Within PBEsol+DMFT, La4Co3IrGe4 (space group I-42m, no. 121) is found to have a largest lasting moment of a d shell in the paramagnet of 0.530 μB, a largest instantaneous moment of a d shell of 1.496 μB and a mass enhancement of the quasiparticles of 1.753.

niobium monoarsenide (space group I41md, no. 109) (+5.4% shear strain between [100] and [001]) was studied in PBEsol+DMFT, where its largest lasting moment of a d shell in the paramagnet equals 0.046 μB, its largest instantaneous moment of a d shell equals 1.732 μB and its mass enhancement of the quasiparticles equals 1.091.

NbSiP (space group P4/nmm, no. 129) was studied in PBEsol+DMFT, where its largest lasting moment of a d shell in the paramagnet equals 0.063 μB, its largest instantaneous moment of a d shell equals 1.697 μB and its mass enhancement of the quasiparticles equals 1.042.

V2Ru2Pt3Au (space group Fmmm) was studied in PBEsol+DMFT, where its largest lasting moment of a d shell in the paramagnet equals 0.553 μB, its largest instantaneous moment of a d shell equals 1.942 μB and its mass enhancement of the quasiparticles equals 1.356.

MnCo5 (space group P-62m, no. 189) was studied in PBEsol+DMFT, where its largest lasting moment of a d shell in the paramagnet equals 0.989 μB, its largest instantaneous moment of a d shell equals 2.346 μB and its mass enhancement of the quasiparticles equals 1.784.

Zr2NbCo2 (space group Immm, no. 71) was studied in PBEsol+DMFT, where its largest lasting moment of a d shell in the paramagnet equals 0.099 μB, its largest instantaneous moment of a d shell equals 1.741 μB and its mass enhancement of the quasiparticles equals 1.129.

Within PBEsol+DMFT, NiZrO3 (space group R-3, no. 148) is found to have a largest lasting moment of a d shell in the paramagnet of 1.882 μB and a largest instantaneous moment of a d shell of 1.917 μB.

Within PBEsol+DMFT, Sr2Cr3As2O2 (space group I-4m2, no. 119) is found to have a largest lasting moment of a d shell in the paramagnet of 3.662 μB and a largest instantaneous moment of a d shell of 3.857 μB.

A15 Mo3Sn was studied in PBEsol+DMFT, where its largest lasting moment of a d shell in the paramagnet equals 0.099 μB, its largest instantaneous moment of a d shell equals 1.769 μB and its mass enhancement of the quasiparticles equals 1.122.

Within PBEsol+DMFT, Ti4CuAlN2 (space group P-6m2, no. 187) is found to have a largest lasting moment of a d shell in the paramagnet of 0.091 μB, a largest instantaneous moment of a d shell of 1.556 μB and a mass enhancement of the quasiparticles of 1.155.

Within PBEsol+DMFT, L12 FePd3 (space group Pm-3m, no. 221) is found to have a largest lasting moment of a d shell in the paramagnet of 3.014 μB and a largest instantaneous moment of a d shell of 3.118 μB.

Within PBEsol+DMFT, VAl (space group P21/m, no. 11) is found to have a largest lasting moment of a d shell in the paramagnet of 0.301 μB, a largest instantaneous moment of a d shell of 1.905 μB and a mass enhancement of the quasiparticles of 1.333.

Within PBEsol+DMFT, SrTiPt (space group P4/nmm) (on the lattice of SrHfPt) is found to have a largest lasting moment of a d shell in the paramagnet of 0.275 μB, a largest instantaneous moment of a d shell of 1.683 μB and a mass enhancement of the quasiparticles of 1.179.

Nb3Au (space group Pm-3n) (+3% biaxial strain in the (111) plane, other dimensions held) was studied in PBEsol+DMFT, where its largest lasting moment of a d shell in the paramagnet equals 0.243 μB, its largest instantaneous moment of a d shell equals 1.771 μB and its mass enhancement of the quasiparticles equals 1.192.

Co3Al (space group Fm-3m, no. 225) was studied in PBEsol+DMFT, where its largest lasting moment of a d shell in the paramagnet equals 1.522 μB, its largest instantaneous moment of a d shell equals 1.836 μB and its mass enhancement of the quasiparticles equals 4.347.

FeRuPt4 (space group Cmmm, no. 65) was studied in PBEsol+DMFT, where its largest lasting moment of a d shell in the paramagnet equals 2.526 μB and its largest instantaneous moment of a d shell equals 2.785 μB.

Within PBEsol+DMFT, Hf4ZrRh (space group P4/mmm) is found to have a largest lasting moment of a d shell in the paramagnet of 0.058 μB, a largest instantaneous moment of a d shell of 1.225 μB and a mass enhancement of the quasiparticles of 1.012.

Within PBEsol+DMFT, SrMnRuAs2 (space group F222) (remark: not the ground state) is found to have a largest lasting moment of a d shell in the paramagnet of 2.475 μB and a largest instantaneous moment of a d shell of 2.934 μB.

Zr3MnO (space group Pm-3m, no. 221) was studied in PBEsol+DMFT, where its largest lasting moment of a d shell in the paramagnet equals 3.593 μB and its largest instantaneous moment of a d shell equals 3.746 μB.

Zr3Ti3CoSe2 (space group P-62m, no. 189) was studied in PBEsol+DMFT, where its largest lasting moment of a d shell in the paramagnet equals 0.170 μB, its largest instantaneous moment of a d shell equals 1.625 μB and its mass enhancement of the quasiparticles equals 1.151.

ordered Sc3Ta0.5Nb0.5O (space group Fm-3m, no. 225) was studied in PBEsol+DMFT, where its largest lasting moment of a d shell in the paramagnet equals 0.462 μB, its largest instantaneous moment of a d shell equals 1.888 μB and its mass enhancement of the quasiparticles equals 1.075.

Within PBEsol+DMFT, Hf2ZrTi3Nb3Ga3 (space group Cmm2, no. 35) is found to have a largest lasting moment of a d shell in the paramagnet of 0.164 μB, a largest instantaneous moment of a d shell of 1.750 μB and a mass enhancement of the quasiparticles of 1.111.

Within PBEsol+DMFT, KBaV2O6 (space group Fm-3m, no. 225) (on the lattice of KBaTa2O6) is found to have a largest lasting moment of a d shell in the paramagnet of 0.242 μB, a largest instantaneous moment of a d shell of 1.534 μB and a mass enhancement of the quasiparticles of 1.394.

Co4Al3Ge (space group Pmmm, no. 47) was studied in PBEsol+DMFT, where its largest lasting moment of a d shell in the paramagnet equals 0.295 μB, its largest instantaneous moment of a d shell equals 1.345 μB and its mass enhancement of the quasiparticles equals 1.557.